DFT results

- the reaction C2* → 2 C* on Co/Si-terminated CoSi(100): r2SCAN+rVV10//rev-vdW-DF2 (remark: not checked against measurements; the surface itself rearranges; the slab's lower magnetic state isn't used) reaction energy for separately adsorbed reactants and products 1.43 eV
- the transition state of the gas-phase ligand exchange MoOF4 + Al(CH3)3 → MoO(CH3)F3 + Al(CH3)2F, singlet path, step 2 of 2: ωB97X-D3(BJ) scissile Mo–F bond distance 2.40 Å, MBO of the Mo–F bond that breaks in the reaction 0.21, scissile Al–C bond distance 2.51 Å, MBO of the Al–C bond that breaks in the reaction 0.18, Mo–C distance (bond formed in the reaction) 2.19 Å, Mo-C Mayer bond order (bond formed by the reaction) 0.98
- gaseous Si2H3, name: disilenyl radical: CCSD(T)//ωB97X-D3(BJ) adiabatic ionization energy 7.46 eV, AEA 2.26 eV
- an extra Ru atom in amorphous MgSiO3, charge 0, mean over cells: r2SCAN (remark: a learned potential made the glass) Bader charge on the ruthenium (Ru) atom at the migration transition state 0.00 e, M<sub>tot</sub> at the migration TS 2 Bohr magnetons, nearest-neighbor distance of Ru at the transition state of migration 2.09 Å, host strain energy at the saddle point of the hop 2.54 eV
- tetragonal (P42/nmc) phase of HfO<sub>2</sub> doped with Be on 3.12% of cation sites, with 1.56% of the O sites vacant for charge compensation, epitaxial constraint: polar phase (001), biaxial strain 0%, orientation of lowest energy for this phase, 1 SQS, Hf<sub>31</sub>BeO<sub>63</sub>: LDA (remark: not checked against measurements; the tetragonal cell is distorted, and is tetragonal only on average) calculated band gap E<sub>g</sub> (counting any defect levels) 4.32 eV
- methylated amorphous SiO<sub>2</sub> as a model for SiOCH, with 2.8 Si–CH<sub>3</sub> nm⁻² and 1.4 OH nm⁻², reaction O-H* + Ru(EtCp)2 → O-Ru(EtCp)* + EtCpH (Ru(EtCp)2 = bis(ethylcyclopentadienyl)ruthenium), 1.45 nm² periodic slab model: ωB97M-V//r2SCAN+rVV10 (remark: not checked against measurements; one patch of a glass that a learned potential made; the slab may have a lower form) ΔE<sub>r</sub> for forming the adsorbed products from the non-interacting reactants 0.45 eV, reaction energy from the separated reactants to the separated products 2.02 eV, gaseous product desorption energy 1.57 eV
- adsorbed Si atom on Si/Ti-terminated TiSi(010) (FeB structure), without surface reconstruction: PBEsol + transition-state theory with r2SCAN vibrations (remark: the same calculation in r2SCAN missed its lab check on pure metals' adatoms; this ideal face wouldn't be stable in equilibrium) base-10 logarithm of the defect diffusion coefficient (cm²/s) parallel to [001] at 300 °C -18.0
- Ta<sub>2</sub>N in P-31m, diffusion of interstitial Cl, at rest Cl takes a site of N and pushes that atom out, in the fastest direction, within the (001) plane, under 1 bar of Cl2, as if the solution stayed dilute and no compound formed: PBEsol + harmonic transition-state theory on rescaled r2SCAN geometries and vibrations (remark: not checked against measurements; the lowest interstitial has a host atom off its site, which may take a high barrier to reach; the small cell strains the saddle, raising its energy; reaching this path from the most stable site may cost more) log10 P (permeability in atoms/m/s, T = 100 °C) -60.1, log10 P (permeability in atoms/m/s, T = 400 °C) -25.9, log10 P (permeability in atoms/m/s, T = 800 °C) -9.9